DFT results

At the r2SCAN+D3(BJ) level, neutral Va_Se (next to 1 Pd and 2 Sn) in PdSnSe4 (space group C2/m) (36 atoms per supercell) shows an average outward displacement of the defect's nearest neighbors of 0.128 angstrom and a maximum displacement of a host atom from its unrelaxed position of 0.376 angstrom.
According to r2SCAN+D3(BJ), neutral Va_Zr (next to 6 S) in Zr3S4Se2 (space group P-3m1) (36 atoms per supercell) has an average outward displacement of the defect's nearest neighbors of 0.003 angstrom and a maximum displacement of a host atom from its unrelaxed position of 0.072 angstrom.
According to r2SCAN meta-GGA, neutral Va_Al in InGa2AlP4 (space group I-4) (40 atoms per supercell) has an average outward displacement of the defect's nearest neighbors of -0.012 angstrom and a maximum displacement of a host atom from its unrelaxed position of 0.052 angstrom.
According to DFT (PBEsol), a neutral Co vacancy (next to 6 Co and 6 Ni) in Co2PtNi3 (space group C2/m) (36-atom cell) has an average outward displacement of the defect's nearest neighbors of -0.001 angstrom and a maximum displacement of a host atom from its unrelaxed position of 0.038 angstrom.
At the r2SCAN meta-GGA level, a neutral I vacancy (next to 6 Sr) in SrCaNI (space group P-6m2) (32-atom cell) shows an average outward displacement of the defect's nearest neighbors of -0.033 angstrom and a maximum displacement of a host atom from its unrelaxed position of 0.033 angstrom.
According to r2SCAN meta-GGA, a neutral Ni-on-Co antisite in MoCoNi2Si5 (space group I-4m2) (45-atom cell) has an average outward displacement of the defect's nearest neighbors of 0.026 angstrom and a maximum displacement of a host atom from its unrelaxed position of 0.031 angstrom.
At the r2SCAN meta-GGA level, a neutral N vacancy (site 2 of 2) in Al2NP (space group P3m1) (32-atom cell) shows an average outward displacement of the defect's nearest neighbors of -0.008 angstrom and a maximum displacement of a host atom from its unrelaxed position of 0.378 angstrom.
According to r2SCAN meta-GGA, neutral Si_Zn (4-fold site) in Ba3Zn4Si4 (space group Immm) (33 atoms per supercell) has an average outward displacement of the defect's nearest neighbors of -0.047 angstrom and a maximum displacement of a host atom from its unrelaxed position of 0.087 angstrom.
At the r2SCAN meta-GGA level, a neutral As vacancy (site 2 of 3) in Ga3AlNAs3 (space group Pmm2) (32-atom cell) shows an average outward displacement of the defect's nearest neighbors of -0.157 angstrom and a maximum displacement of a host atom from its unrelaxed position of 0.442 angstrom.
At the r2SCAN meta-GGA level, neutral Va_Sr (site 1 of 2) in Sr4MoAlO8 (space group Cmmm) (28 atoms per supercell) shows an average outward displacement of the defect's nearest neighbors of 0.094 angstrom and a maximum displacement of a host atom from its unrelaxed position of 0.194 angstrom.
At the r2SCAN meta-GGA level, neutral Y_Zr in YZr2Cu9 (space group R-3m) (36 atoms per supercell) shows an average outward displacement of the defect's nearest neighbors of 0.034 angstrom and a maximum displacement of a host atom from its unrelaxed position of 0.197 angstrom.
At the r2SCAN meta-GGA level, neutral Va_O in Ba2MgPtO6 (space group Fm-3m) (30 atoms per supercell) shows an average outward displacement of the defect's nearest neighbors of 0.105 angstrom and a maximum displacement of a host atom from its unrelaxed position of 0.171 angstrom.
At the DFT (PBEsol) level, a neutral Na vacancy in NaCeSe2 (space group R-3m) (28-atom cell) shows an average outward displacement of the defect's nearest neighbors of 0.064 angstrom and a maximum displacement of a host atom from its unrelaxed position of 0.064 angstrom.
According to r2SCAN+D3(BJ), neutral Se_S (site 3 of 7) in HfZr3S7Se (space group P3m1) (36 atoms per supercell) has an average outward displacement of the defect's nearest neighbors of 0.043 angstrom and a maximum displacement of a host atom from its unrelaxed position of 0.049 angstrom.
At the DFT (PBEsol) level, neutral Va_Fe in MgCu2-type ZrFe2 (24 atoms per supercell) shows an average outward displacement of the defect's nearest neighbors of -0.009 angstrom and a maximum displacement of a host atom from its unrelaxed position of 0.024 angstrom.
At the r2SCAN meta-GGA level, a neutral Y vacancy in YGaF6 (space group Fm-3m) (32-atom cell) shows an average outward displacement of the defect's nearest neighbors of 0.013 angstrom and a maximum displacement of a host atom from its unrelaxed position of 0.013 angstrom.